Within r²SCAN, Al2STe2 (space group #44) is found to have a hole mass (harmonic mean over directions) of 0.618 m_e, a shear modulus (Hill average) of 17.73 GPa, a Young's modulus (Hill average) of 43.21 GPa, a Poisson's ratio (Hill average) of 0.219 and a longitudinal speed of sound in a polycrystal of 3.588 km/s.

LuLiSTe (space group #166) was studied in GGA-PBEsol, where its hole mass (harmonic mean over directions) equals 0.666 m_e, its shear modulus (Hill average) equals 19.70 GPa, its Young's modulus (Hill average) equals 52.39 GPa, its elastic constant C11 equals 73.49 GPa and its elastic constant C12 equals 46.52 GPa.

Zr2Ir2BiSb (space group #115) was studied in LDA (VWN), where its hole mass (harmonic mean over directions) equals 0.273 m_e.

Within LDA+U, CoAsO4 (space group #12) (remark: doubtful) is found to have a hole mass (harmonic mean over directions) of 2.802 m_e.

Ag4Au2TaNbSe4S4 (space group #25) was studied in mTASK, where its hole mass (harmonic mean over directions) equals 0.661 m_e.

Within r²SCAN, Be2Al2Si2P5N (space group #1) is found to have a hole mass (harmonic mean over directions) of 0.530 m_e, a highest zone-centre vibration of the computed cell of 672.5 cm⁻¹ and an energy of mixing from BeAlSiN3 and BeAlSiP3 in the Cc structure of 157.3 meV/atom.

Within DFT-LDA, Ga6AlSb7 (space group R3m) (remark: doubtful: the gap is so narrow that the bands may be inverted) is found to have a hole mass (harmonic mean over directions) of 0.041 m_e.

Ag2GaAlO4 (space group #82) was studied in vdW-DF (remark: doubtful), where its hole mass (harmonic mean over directions) equals 2.702 m_e.

Within r²SCAN, SnTaAsO6 (space group #149) is found to have a hole mass (harmonic mean over directions) of 1.500 m_e.

Within DFT-LDA, Sn2Cd2SeTe3 (space group Pm) is found to have a hole mass (harmonic mean over directions) of 0.542 m_e.

AgInSnTe4 (space group I-4) was studied in TASK, where its hole mass (harmonic mean over directions) equals 0.277 m_e.

BaCaBiBr (space group #166) was studied in r²SCAN, where its hole mass (harmonic mean over directions) equals 1.544 m_e.

Within GGA-PBEsol, KTlPb2Br6 (space group #146) is found to have a hole mass (harmonic mean over directions) of 0.406 m_e, a shear modulus (Hill average) of 4.85 GPa, a Young's modulus (Hill average) of 13.49 GPa, an elastic constant C11 of 29.45 GPa and an elastic constant C12 of 20.44 GPa.

RbSnP (space group P3m1) was studied in GGA-PBEsol, where its hole mass (harmonic mean over directions) equals 0.351 m_e, its shear modulus (Hill average) equals 16.98 GPa, its Young's modulus (Hill average) equals 42.83 GPa, its elastic constant C11 equals 64.84 GPa and its elastic constant C12 equals 17.57 GPa.

ZnSc2HfO6 (space group #148) was studied in GGA-PBEsol, where its hole mass (harmonic mean over directions) equals 1.223 m_e, its shear modulus (Hill average) equals 56.56 GPa, its Young's modulus (Hill average) equals 148.4 GPa, its elastic constant C11 equals 338.7 GPa and its elastic constant C12 equals 123.9 GPa.

Within DFT-LDA, GaAl5N5Sb (space group #146) is found to have a hole mass (harmonic mean over directions) of 0.883 m_e.